Simulation summary

* Al3C4Ta2 [P63/mmc], (11-20)-plane biaxial strain: +1%: r²SCAN a-axis length 3.302 Å, lattice constant c 21.71 Å, crystal density 8.018 g/cm3, ⟨dNN⟩ 2.055 Å, min. Ta–1NN distance 2.209 Å, longest Ta bond length in the first coordination shell 2.479 Å
* fluorite-type platinum dialuminide: GGA-PBEsol a-axis length 5.896 Å, crystal density 8.071 g/cm3, ⟨dNN⟩ 2.553 Å, min. Pt–1NN distance 2.553 Å, longest Pt bond length in the first coordination shell 2.553 Å [experiment: a = 5.92 Å (cF12), density = 7.963 g/cm³ (X-ray)]